First-principles data

Calculations on MoRuCo [P6_3/mmc] (in the TaRuCo lattice) with LAK yield a spin polarisation near the Fermi level of -13.60 % and a maximum site-projected spin moment of 1.576 Bohr magnetons.

With mBEEF, we obtain for GdTe2 (gadolinium ditelluride) [P4/nmm] ([001] axis strained uniaxially by +2%) a spin polarisation near the Fermi level of -15.53 % and a maximum site-projected spin moment of 6.843 Bohr magnetons.

With r²SCAN, we obtain for Ag2Cu2O3 [I4_1/amd] a spin polarisation near the Fermi level of 10.99 %.

Calculations on TaRhCoZn [F-43m] (+2.4% biaxial strain in the (110) plane) with WC (remark: doubtful: the smearing may have much effect on the result) yield a spin polarisation near the Fermi level of 4.17 % and a maximum site-projected spin moment of 0.110 Bohr magnetons.

Calculations on V9O17 [P-1] (+1.5% biaxial strain in the (001) plane) with r²SCAN yield a spin polarisation near the Fermi level of 99.86 % and an average of the two in-plane principal stresses (tension taken as positive) of 5.526 GPa.

With HSE03, we obtain for Ni2Cu4Al [R3m] (remark: doubtful) a spin polarisation near the Fermi level of -13.61 %.

Calculations on Mn2Fe5In [I4/mmm] (on the lattice of Mn2Fe5Al) with PBEsol (remark: doubtful) yield a spin polarisation near the Fermi level of 39.64 %.

With WC, we obtain for perovskite SrVO3 (remark: doubtful: the k-mesh, or the interpolation on it, may be too coarse) a spin polarisation near the Fermi level of 11.92 % and a maximum site-projected spin moment of 0.244 Bohr magnetons.

With LDA, we obtain for CoPt7 [Fm-3m] (under biaxial strain of +2% in the (001) plane) a spin polarisation near the Fermi level of -31.97 %, a maximum site-projected spin moment of 2.056 Bohr magnetons, a magnetocrystalline anisotropy energy (MAE, easy axis positive) of -0.033 meV atom⁻¹, a uniaxial magnetocrystalline anisotropy constant Ku (positive for easy axis) of -0.362 MJ/m³, a mL (most magnetic element) of 0.018 Bohr magnetons and a ΔE vs. the undeformed cell of 11.18 meV atom⁻¹.

Calculations on PtIrNi [P3m1] with r²SCAN yield a spin polarisation near the Fermi level of -31.30 % and a maximum site-projected spin moment of 0.981 Bohr magnetons.

Calculations on TbSF [P4/nmm] with MS-B86bl yield a spin polarisation near the Fermi level of -100 % and a maximum site-projected spin moment of 5.806 Bohr magnetons.

Calculations on Zr2TaMn3 [P4/mmm] with r²SCAN (remark: doubtful) yield a spin polarisation near the Fermi level of -36.46 %.

With PBEsol, we obtain for PrNi5 [P6/mmm] (under biaxial strain of +1.6% in the (0001) plane) (remark: doubtful) a spin polarisation near the Fermi level of 78.88 %, a maximum site-projected spin moment of 1.735 Bohr magnetons and a ΔE vs. the undeformed cell of -42.05 meV atom⁻¹.

With HSE06, we obtain for Ru3Co3Ni [I4mm] (under biaxial strain of -4.5% in the (001) plane) (remark: doubtful: the cells may be in different spin or electronic states, so their differences needn't come from the stated change) a spin polarisation near the Fermi level of 10.11 %.

Calculations on CuSnZn2O4 [Pmm2] with WC (remark: doubtful: the smearing may have much effect on the result) yield a spin polarisation near the Fermi level of -73.76 % and a maximum site-projected spin moment of 0.479 Bohr magnetons.

Calculations on GaCoF6 [R-3] (uniaxial strain ∥ [0001]: +1.5%, transverse dimensions constant) with r²SCAN yield a spin polarisation near the Fermi level of -100 %, a maximum site-projected spin moment of 3.247 Bohr magnetons, a ΔE vs. the undeformed cell of 0.645 meV atom⁻¹ and a uniaxial stress (+ tensile, − compressive) of 1.998 GPa.